Simulation summary

Task: estimate the r2SCAN+rVV10 result for Sn2Se3 (R-3c).
Answer: resistivity–mean free path product along the worst axis 36.0 ×10⁻¹⁶ Ω m²

Q: What does DFT (r2SCAN) give for orthorhombic Zr2Ga3 (Fdd2)?
A: The resistivity–mean free path product along the worst axis is 27.7 ×10⁻¹⁶ Ω m².

Q: What does DFT (r2SCAN) give for tetragonal In8Bi (I4/mmm)?
A: The resistivity–mean free path product along the worst axis is 10.9 ×10⁻¹⁶ Ω m².

Task: estimate the DFT (r2SCAN) result for tetragonal Zr3As (P4_2/n).
Answer: resistivity–mean free path product along the worst axis 44.8 ×10⁻¹⁶ Ω m²

Q: What does DFT (r2SCAN) give for orthorhombic Sr6MgAl2 (Immm)?
A: The resistivity–mean free path product along the worst axis is 77.8 ×10⁻¹⁶ Ω m² and the spin polarization of the current is -40 %.

Task: estimate the DFT (r2SCAN) result for tetragonal Ca2IrN2 (I4/mmm).
Answer: resistivity–mean free path product along the worst axis 36.7 ×10⁻¹⁶ Ω m²

Q: What does DFT (r2SCAN) give for Pd12Au6Sb (R-3)?
A: The resistivity–mean free path product along the worst axis is 16.6 ×10⁻¹⁶ Ω m².

Q: What does DFT (r2SCAN) give for Hf2NiN (Cmcm)?
A: The resistivity–mean free path product along the worst axis is 16.9 ×10⁻¹⁶ Ω m².